- Cu2CoAl3 (P4/mmm): SevenNet-l3i5 (machine-learned potential) (remark: doubtful: it relaxed to a cell whose proportions differ from the given one's by over 8%) isotropic shear modulus μ (Hill approximation) 35.74 GPa, modulus of elasticity (Hill average) 98.56 GPa, elastic constant C$_{11}$ 200.4 GPa, elastic constant C$_{12}$ 125.5 GPa, elastic constant C$_{13}$ 127.4 GPa, elastic constant C$_{33}$ 127.6 GPa